Simulation summary

Calculations on LuPt2Si2 in P4/nmm with r²SCAN yield a L* value of 71, a color coordinate a* of 1, a CIELAB b* of 5 and a CIELAB chroma C* of 5.

Calculations on RhPt₂Ga₈ in No. 12 with r²SCAN yield a L* value of 79, a color coordinate a* of 0.00, a CIELAB b* of 2 and a CIELAB chroma C* of 2.

Calculations on Mg2Ag7InSb2 in Cmmm with r²SCAN yield a L* value of 81, a color coordinate a* of 1, a CIELAB b* of 1 and a CIELAB chroma C* of 2.

Calculations on EuAs₂O₆ in No. 162 with r²SCAN yield a L* value of 33, a color coordinate a* of -2, a CIELAB b* of -8 and a CIELAB chroma C* of 8.

With r²SCAN, we obtain for Y₂Au₃Zn in No. 69 a L* value of 84, a color coordinate a* of -6, a CIELAB b* of 18 and a CIELAB chroma C* of 19.

Calculations on PdAu4In2 in Cmmm with r²SCAN yield a L* value of 82, a color coordinate a* of 1, a CIELAB b* of 1 and a CIELAB chroma C* of 2.

Calculations on HfZrSbAs in No. 164 with r²SCAN yield a L* value of 73, a color coordinate a* of 0.00, a CIELAB b* of 0.00 and a CIELAB chroma C* of 0.00.

With r²SCAN, we obtain for Ag₄Sb₃S₈ in No. 166 a L* value of 62, a color coordinate a* of 1, a CIELAB b* of -6 and a CIELAB chroma C* of 6.

Calculations on SrPtZn in No. 62 with r²SCAN yield a L* value of 79, a color coordinate a* of -7, a CIELAB b* of 7 and a CIELAB chroma C* of 10.

With r²SCAN, we obtain for Ca5Zn4Ge in P4/mmm a L* value of 80, a color coordinate a* of 1, a CIELAB b* of 1 and a CIELAB chroma C* of 1.

Calculations on Sr₃Pd₂Sn₉ in No. 71 with r²SCAN yield a L* value of 82, a color coordinate a* of -1, a CIELAB b* of 0.00 and a CIELAB chroma C* of 1.

Calculations on Pt₃Ge in No. 140 with r²SCAN yield a L* value of 80, a color coordinate a* of 1, a CIELAB b* of 0.00 and a CIELAB chroma C* of 1.